Computed values

Task: estimate the PET-OMat-S (machine-learned potential) result for palladium silicide (Pd2Si) (space group Pnnm, orthorhombic) (remark: doubtful: it relaxed to a cell whose proportions differ from the given one's by over 8%).
Answer: E_f -0.46 eV/atom
Experiment gives Pd2Si (P-62m) a formation enthalpy of -240 kJ/mol (298 K).

Task: estimate the PBE result for ordered VSSe0.5Te0.5 (space group P3m1, trigonal) (remark: doubtful: it includes the strain energy of another functional's geometry).
Answer: E_f -0.72 eV/atom

Task: estimate the PBE result for antiferrodistortive strontium titanate.
Answer: E_f -3.15 eV/atom
Measurements on SrTiO3 (Pm-3m) find a formation enthalpy of -1672.4 kJ/mol (298 K).

Task: estimate the PBE result for vanadium nickel silicide (V5Ni4Si4) (space group I4/m, tetragonal).
Answer: E_f -0.50 eV/atom

Task: estimate the PBE result for TaSiC2 (space group R3m) (remark: doubtful: it includes the strain energy of another functional's geometry).
Answer: E_f 0.06 eV/atom

Q: What does PBEsol give for CaAl2HfO6 (space group Pmma) (Pmma order with 67% unlike pairs)?
A: The E_f is -3.23 eV/atom.

Q: What does SCAN give for the Li-Na-Ga compound Li2NaGa2 (space group I4/mmm, tetragonal) (remark: doubtful: it includes the strain energy of another functional's geometry)?
A: The E_f is -0.08 eV/atom.

Task: estimate the WC result for indium scandium nitride (InSc5N6) (space group Cm, monoclinic).
Answer: E_f -1.86 eV/atom